ordered W0.5Mo0.5Si2 (C2/m, #12) (+1.5% shear strain between [001] and [010]) was studied in PET-OMAD-S (machine-learned potential), where its energy relative to the unstrained cell equals 1.723 meV/atom and its shear stress equals 2.728 GPa.

HfV2O6 (C222) (-2% biaxial strain in the (100) plane) was studied in SevenNet-l3i5 (machine-learned potential), where its energy relative to the unstrained cell equals 2.821 meV/atom and its mean in-plane stress, positive in tension equals -1.050 GPa.

Within DFT (PBE), Pb4Sn3Te7 (C2/m, #12) (+1% uniaxial strain along [100]) is found to have an energy relative to the unstrained cell of 0.881 meV/atom and a uniaxial stress, positive in tension of 0.823 GPa.

Within GFN1-xTB (tight binding), SnGe4Si (C2, #5) (+1.8% shear strain between [100] and [010]) is found to have an energy relative to the unstrained cell of 1.032 meV/atom and a shear stress of 0.819 GPa.

Ti4CN3 (C2/m, #12) (-1.2% biaxial strain in the (001) plane) was studied in PET-OMat-S (machine-learned potential), where its energy relative to the unstrained cell equals 5.102 meV/atom and its mean in-plane stress, positive in tension equals -7.109 GPa.

ordered Cd0.5Zn0.5Se (R3m, #160) (+4.5% biaxial strain in the (0001) plane) was studied in SevenNet-l3i5 (machine-learned potential), where its energy relative to the unstrained cell equals 27.25 meV/atom and its mean in-plane stress, positive in tension equals 3.498 GPa.

Ga2InBAs4 (Pm, #6) (+2.4% biaxial strain in the (001) plane) was studied in DFT (PBEsol), where its energy relative to the unstrained cell equals 11.60 meV/atom and its mean in-plane stress, positive in tension equals 3.449 GPa.

Within PET-MAD-S 1.6 (machine-learned potential), Ca2SrTi3O9 (Amm2, #38) (-4.5% uniaxial strain along [100]) is found to have an energy relative to the unstrained cell of 18.54 meV/atom and a uniaxial stress, positive in tension of -10.78 GPa.

Within MACE-MPA-0 (machine-learned potential), rock-salt LaN (Fm-3m) (+1% biaxial strain in the (001) plane) is found to have an energy relative to the unstrained cell of 2.241 meV/atom and a mean in-plane stress, positive in tension of 1.871 GPa.

Within PET-OMAD-S (machine-learned potential), In3AlP4 (R3m) (-2% biaxial strain in the (0001) plane) is found to have an energy relative to the unstrained cell of 8.828 meV/atom and a mean in-plane stress, positive in tension of -2.979 GPa.

PdSeS (P21/c) (-2.4% biaxial strain in the (010) plane, other dimensions held) was studied in DFT (PBEsol), where its energy relative to the unstrained cell equals 15.77 meV/atom and its mean in-plane stress, positive in tension equals -5.279 GPa.

Within PET-MAD-S 1.6 (machine-learned potential), KCu2TaSe4 (Ama2) (+2% biaxial strain in the (010) plane) is found to have an energy relative to the unstrained cell of 3.152 meV/atom and a mean in-plane stress, positive in tension of 0.904 GPa.

AuSn8Sb (C222) (+1.5% biaxial strain in the (001) plane) was studied in PET-OMAD-S (machine-learned potential), where its energy relative to the unstrained cell equals 2.004 meV/atom and its mean in-plane stress, positive in tension equals 0.761 GPa.

Within DFT-LDA, Sc3InAlN5 (R3m, #160) (+3.6% biaxial strain in the (0001) plane) is found to have an energy relative to the unstrained cell of 40.64 meV/atom and a mean in-plane stress, positive in tension of 16.34 GPa.

Within DFT (PBE), Ru2SnSeS2 (Pc) (+2% biaxial strain in the (010) plane, other dimensions held) is found to have an energy relative to the unstrained cell of 11.04 meV/atom and a mean in-plane stress, positive in tension of 4.783 GPa.

CdHgSTe (P3m1, #156) (-1% biaxial strain in the (0001) plane) was studied in DFT (PBEsol), where its energy relative to the unstrained cell equals 1.574 meV/atom and its mean in-plane stress, positive in tension equals -0.787 GPa.